Calculated properties

Formula & Method & Remark & Result \\
\hline
CH3CH2NHCH3* dissociation to CH3CHNHCH3* + H* at the (10-15) surface of ruthenium & harmonic transition-state theory on optB88-vdW//rev-vdW-DF2 & the same calculation in rev-vdW-DF2 missed its lab check on barriers & log10 of the forward rate constant in s⁻¹ at 200 °C 8.6; log10 of the forward rate constant in s⁻¹ at 300 °C 9.3; log10 of the forward rate constant in s⁻¹ at 400 °C 9.9; log10 of the reverse reaction rate per site in s⁻¹ at unit coverages and 300 °C 4.8; log10 of the reactive sticking coefficient at 300 °C 0.0 \\
H loss from cyclo[CCHCH(O)CHCH]* to the surface, giving cyclo[CCCH(O)CHCH]* + H*, on Mo(321) & harmonic transition-state theory on optB88-vdW//rev-vdW-DF2 & the same calculation in rev-vdW-DF2 missed its lab check on barriers & log10 of the forward rate constant in s⁻¹ at 200 °C 10.7; log10 of the forward rate constant in s⁻¹ at 300 °C 11.2; log10 of the forward rate constant in s⁻¹ at 400 °C 11.6; log10 of the reverse reaction rate per site in s⁻¹ at unit coverages and 300 °C 3.2 \\
CH3CH2CH2CH2* dissociation to CH3CH2CH2CH* + H* at the (110) surface of tungsten & harmonic transition-state theory on optB88-vdW//rev-vdW-DF2 & the same calculation in rev-vdW-DF2 missed its lab check on barriers & log10 of the forward rate constant in s⁻¹ at 200 °C 9.4; log10 of the forward rate constant in s⁻¹ at 300 °C 10.0; log10 of the forward rate constant in s⁻¹ at 400 °C 10.5; log10 of the reverse reaction rate per site in s⁻¹ at unit coverages and 300 °C 4.8 \\
HI* dissociation to H* and I* on the Al/Rh-terminated RhAl(110) surface & harmonic transition-state theory on RPBE//rev-vdW-DF2 & the saddle is mainly another motion than the bond's breaking & log10 of the forward rate constant in s⁻¹ at 200 °C 12.0; log10 of the forward rate constant in s⁻¹ at 300 °C 12.0; log10 of the forward rate constant in s⁻¹ at 400 °C 12.0; log10 of the reverse reaction rate per site in s⁻¹ at unit coverages and 300 °C -2.6; log10 of the reactive sticking coefficient at 300 °C -1.9 \\